Simulation summary

Calculations on Si–C bond cleavage in the low-k organosilicate cluster model Si(OSiH3)2(OH)–CH3 by F⁻ with NH4⁺ in aqueous solution (extra explicit H2O: 3, etchant: 1 mol/L, preassociated, pathway: direct, no adduct) with ωB97M-V/SMD//B3LYP-D4 (remark: this method missed its lab check) yield a gas-phase electronic contribution to ΔG‡ at 25 °C of 73.1 kJ mol⁻¹, an implicit solvation term in ΔG‡ (25 °C) of 52.0 kJ mol⁻¹, a vibrational zero-point term in the activation Gibbs energy at T = 25 °C of -4.7 kJ mol⁻¹, a ΔH‡_thermal (25 °C, excl. ZPE) of 1.7 kJ mol⁻¹ and a −TΔS‡ at 25 °C of 53.5 kJ mol⁻¹.

Calculations on the aqueous cleavage of the Si-O bond of SiF-O at a bridgehead of the cage Si(OSiH2O)3SiH (a cluster model of SiO2) by HF (3 further explicit waters, etchant at 1 mol/L, associative path) with ωB97M-V/SMD//B3LYP-D4 (remark: this method missed its lab check) yield a gas-phase electronic contribution to ΔG‡ at 25 °C of 33.1 kJ mol⁻¹, an implicit solvation term in ΔG‡ (25 °C) of -34.4 kJ mol⁻¹, a vibrational zero-point term in the activation Gibbs energy at T = 25 °C of 2.5 kJ mol⁻¹, a ΔH‡_thermal (25 °C, excl. ZPE) of 0.0 kJ mol⁻¹ and a −TΔS‡ at 25 °C of 54.5 kJ mol⁻¹.

With ωB97M-V/SMD//B3LYP-D4, we obtain for the aqueous cleavage of the Ti-O bond of Ti(OH)3-OTi(OH)3 (a cluster model of TiO2) by HF with H3O⁺ (3 further explicit waters, etchant at 1 mol/L, its parts already together, a path on which the metal first binds the new group) (remark: this method missed its lab check; rough, as its top isn't a saddle; the metal has fewer neighbors than in many solids, so may react far more easily than its film; the metal may hold too few waters; ωB97M-V's barriers on metals are below measured ones; forms with a further bridge, which can be much lower, were left out) a gas-phase electronic contribution to ΔG‡ at 25 °C of 219.9 kJ mol⁻¹, an implicit solvation term in ΔG‡ (25 °C) of -168.4 kJ mol⁻¹, a vibrational zero-point term in the activation Gibbs energy at T = 25 °C of 3.6 kJ mol⁻¹, a ΔH‡_thermal (25 °C, excl. ZPE) of -1.6 kJ mol⁻¹ and a −TΔS‡ at 25 °C of 1.7 kJ mol⁻¹.

With ωB97M-V/SMD//B3LYP-D4, we obtain for the aqueous cleavage of the Zn-O bond of Zn(OH)(H2O)2-OSn(OH)3 (a cluster model of an oxide of In, Ga, Zn or Sn, such as IGZO or ITO) by H2O2 (keeping its O-O bond) (3 extra explicit H2O, [etchant] = 1 M, incoming ligand coordinates to the metal first) (remark: this method missed its lab check; the metal has fewer neighbors than in many solids, so may react far more easily than its film; the metal may hold too few waters; ωB97M-V's barriers on metals are below measured ones; forms with a further bridge, which can be much lower, were left out) a gas-phase electronic contribution to ΔG‡ at 25 °C of 24.5 kJ mol⁻¹, an implicit solvation term in ΔG‡ (25 °C) of 14.0 kJ mol⁻¹, a vibrational zero-point term in the activation Gibbs energy at T = 25 °C of -2.0 kJ mol⁻¹, a ΔH‡_thermal (25 °C, excl. ZPE) of 0.6 kJ mol⁻¹ and a −TΔS‡ at 25 °C of -1.4 kJ mol⁻¹.